* CoSi2 in Fm-3m, randomly placed Rh atoms on Co sites, 2.9 per 100 lattice sites, or 9% of the Co sites: PBEsol typical d_NN(Rh–Rh) 3.82 Å, typical d_NN(Rh→Co) 3.77 Å, typical d_NN(Rh→Si) 2.41 Å, typical d_NN(Co–Co) 3.74 Å, typical d_NN(Co→Si) 2.29 Å, typical d_NN(Si–Si) 2.61 Å